| crystal | case | theory | remark | result |
|---|---|---|---|---|
| amorphous HfO$_2$ with 6.7 OH/nm² | reaction Hf(NMe2)4 → HfC8H24N4(H)* (in which the surface's O-H bond parts, with what it took from the surface in brackets; Hf(NMe2)4 = tetrakis(dimethylamido)hafnium) at a full inhibitor layer of pinacolborane (bound by HBpin + H* → BC6H12O2* + H2; 3.3 per nm²), in-plane cell area 1.19 nm² | ωB97M-V//r2SCAN+rVV10 | not checked against measurements; one patch of a glass that a learned potential made | reaction energy before product desorption, relative to the separated reactants 0.95 eV |
| clean W(110) | reaction MoO2(acac)2 → C10H13MoO6* + H* (by C-H scission; MoO2(acac)2 = bis(acetylacetonato)dioxomolybdenum) at a full inhibitor layer of acetic acid (bound by AcOH → C2H3O2* + ½ H2; 7.4 per nm²), less one molecule per cell,, in-plane cell area 1.48 nm² | rev-vdW-DF2//r2SCAN+rVV10 | not checked against measurements; a product has no bond to the surface, and might desorb | reaction energy before product desorption, relative to the separated reactants -0.20 eV |
| Si(100)-(2×1), with one H on each dimer atom, carrying the product of Si-H* + MoCp2H2 → Si-MoH2(C5H5)* + CpH | reaction MoH2(C5H5)* + H2 → MoH3* + CpH, in-plane cell area 1.18 nm² | ωB97M-V//r2SCAN+rVV10 | not checked against measurements; the precursor's own reaction is doubtful | reaction energy before product desorption, relative to the separated reactants 0.14 eV; energy of the separated products relative to the separated reactants 3.26 eV; desorption energy of the gaseous by-product 3.11 eV |
| clean TiN (100) facet | reaction SiMe2(C2H4CF3)(NMe2) → C7H15F3NSi* + H* (by C-H scission, on the surface's metal atoms; SiMe2(C2H4CF3)(NMe2) = (dimethylamino)dimethyl(3,3,3-trifluoropropyl)silane), in-plane cell area 1.16 nm² | optB88-vdW//r2SCAN+rVV10 | not checked against measurements | reaction energy before product desorption, relative to the separated reactants -1.07 eV |
| clean Co(0001) | reaction Ru(EtCp)(dmpd) → Ru(EtCp)* + dmpd* (Ru(EtCp)(dmpd) = (2,4-dimethylpentadienyl)(ethylcyclopentadienyl)ruthenium), in-plane cell area 0.84 nm² | rev-vdW-DF2//r2SCAN+rVV10 | not checked against measurements | reaction energy before product desorption, relative to the separated reactants -2.00 eV |
| Si$_{0.5}$Ge$_{0.5}$(100)-2×1 surface with one hydrogen atom bonded to each end of every dimer | reaction Ge-H* + PH2(tBu) → Ge-PH2* + isobutane (PH2(tBu) = (tert-butyl)phosphine), in-plane cell area 1.22 nm² | HSE06-D3(BJ)//r2SCAN+rVV10 | not checked against measurements; one random arrangement of the alloy | reaction energy before product desorption, relative to the separated reactants -1.18 eV; energy of the separated products relative to the separated reactants -0.93 eV; desorption energy of the gaseous by-product 0.25 eV |
| bare a-Al$_2$O$_3$ | reaction [C6H6N]* + Ru(tmm)(CO)3 → [C6H6N]Ru(tmm)(CO)2* + CO (Ru(tmm)(CO)3 = tricarbonyl(trimethylenemethane)ruthenium) at a full inhibitor layer of aniline (bound by aniline → C6H6N* + H*; 2.7 per nm²), in-plane cell area 1.11 nm² | optB88-vdW//r2SCAN+rVV10 | not checked against measurements; one patch of a glass that a learned potential made | reaction energy before product desorption, relative to the separated reactants 0.35 eV; energy of the separated products relative to the separated reactants 0.54 eV |
| dehydrated amorphous SiO$_2$ with 1.4 free OH groups per nm² and strained, exposed Si atoms | reaction RuCp2 → Ru(C5H5)* + C5H5* (opening one of the surface's Si-O bonds; RuCp2 = bis(cyclopentadienyl)ruthenium), in-plane cell area 1.45 nm² | HSE06-D3(BJ)//r2SCAN+rVV10 | not checked against measurements; one patch of a glass that a learned potential made; the slab has a lower form | reaction energy before product desorption, relative to the separated reactants -0.13 eV |
| a-MoO$_3$ with 4.1 OH/nm² (Mo native oxide model) | reaction O-H* + Hf(MeCp)2Me2 → O-Hf(MeCp)2Me* + CH4 (Hf(MeCp)2Me2 = dimethylbis(methylcyclopentadienyl)hafnium), in-plane cell area 1.46 nm² | rev-vdW-DF2//r2SCAN+rVV10 | not checked against measurements; one patch of a glass that a learned potential made | energy of the separated products relative to the separated reactants -2.80 eV |
| (0001)-oriented β-Si$_3$N$_4$ surface exposing 6.0 Si-H sites/nm² and 6.0 NH sites/nm² | reaction N-H* + Ru(dmbd)(CO)3 → N-Ru(CO)3(dmbd·H)* (Ru(dmbd)(CO)3 = tricarbonyl(2,3-dimethylbutadiene)ruthenium), in-plane cell area 1.50 nm² | r2SCAN+rVV10 | not checked against measurements | ΔE$_r$ for forming the adsorbed products from the non-interacting reactants, with the surface annealed 0.38 eV |
| hydroxylated monoclinic ZrO2(-111), with 4.5 bridging OH per nm², carrying the product of Ru(acac)2(CO)2 → Ru(acac)(CO)2* + acac* | reaction Ru(acac)(CO)2* + H2 → RuH(CO)2* + Hacac, in-plane cell area 1.33 nm² | optB88-vdW//r2SCAN+rVV10 | not checked against measurements; the precursor's own reaction is doubtful | reaction energy before product desorption, relative to the separated reactants 1.23 eV; energy of the separated products relative to the separated reactants 1.83 eV; desorption energy of the gaseous by-product 0.60 eV |
| bare Cu(111) | reaction [C6H6N]* + Hf(MeCp)2Me2 → Me* + [C6H6N]Hf(MeCp)2Me (Hf(MeCp)2Me2 = dimethylbis(methylcyclopentadienyl)hafnium) at a full inhibitor layer of aniline (bound by aniline → C6H6N* + ½ H2; 5.4 per nm²), less one molecule per cell,, 1.48 nm² cell | optB88-vdW//r2SCAN+rVV10 | not checked against measurements; a surface atom is drawn up, over an unknown barrier | reaction energy before product desorption, relative to the separated reactants 0.62 eV; energy of the separated products relative to the separated reactants 1.88 eV |
| clean Ru(0001) | reaction MoO2(acac)2 → C10H13MoO6* + H* (by C-H scission; MoO2(acac)2 = bis(acetylacetonato)dioxomolybdenum), in-plane cell area 1.57 nm² | r2SCAN+rVV10 | not checked against measurements; a structure isn't fully relaxed | ΔE$_r$ for forming the adsorbed products from the non-interacting reactants, with the surface annealed -4.72 eV |
| germanium (100) surface, 2×1 dimer reconstruction, with one hydrogen atom on each dimer atom | reaction MoO2Cl2 → MoO2Cl2* (in which the surface's Ge-Ge bond parts), in-plane cell area 1.28 nm² | r2SCAN+rVV10 | not checked against measurements | ΔE$_r$ for forming the adsorbed products from the non-interacting reactants, with the surface annealed -0.50 eV |
| 0.50 ML O/Mo(110) in the (2×1) phase (3-fold hollow sites) | reaction O-[C3H9Si]* + Hf(NMe2)4 → O-Hf(NMe2)3* + [C3H9Si]NMe2 (Hf(NMe2)4 = tetrakis(dimethylamido)hafnium) at a full inhibitor layer of (dimethylamino)trimethylsilane (bound by SiMe3(NMe2) → SiC3H9* + C2H6N*; 1.1 per nm²), in-plane cell area 1.82 nm² | r2SCAN+rVV10 | not checked against measurements; other bonds change too | reaction energy before product desorption, relative to the separated reactants -1.15 eV; energy of the separated products relative to the separated reactants -1.26 eV |
| model native oxide of W: a-WO$_3$, 4.1 OH nm⁻² | reaction O-H* + Mo(cht)(CO)3 → O-Mo(CO)3(cht·H)* (Mo(cht)(CO)3 = tricarbonyl(cycloheptatriene)molybdenum), in-plane cell area 1.46 nm² | optB88-vdW//r2SCAN+rVV10 | not checked against measurements; one patch of a glass that a learned potential made | ΔE$_r$ for forming the adsorbed products from the non-interacting reactants, with the surface annealed -1.36 eV |